Computed values

According to optB86b-vdW, Pb<sub>In</sub> (4-fold site) in tetragonal Au<sub>2</sub>CuIn<sub>2</sub>Sn (#115) (1-in-8 replacement) (remark: doubtful: it includes the strain energy of another functional's geometry) has a ΔE<sub>sub</sub> of 0.42 eV.
At the r²SCAN level, monoclinic CoV<sub>2</sub>Se<sub>4</sub> (#12) shows a cell volume per atom of 16.8 Å³ per atom.